First-principles data

We ran GGA-PBEsol on the band of the rock of CH3 bonded to O (2 modes per cell) at the reacting site after the step O-H* + SiMe3(OMe) → O-SiMe2(OMe)* + CH4 on amorphous SiO2 slab bearing 4.1 OH per square nanometer of surface (lateral cell size 1.5 nm²) (remark: not checked against measurements; one small patch, and a learned potential made the glass; the product may have lower forms; rough, from few k-points) and found that its sum of the two in-plane components of the infrared intensity per cell is 11 km/mol.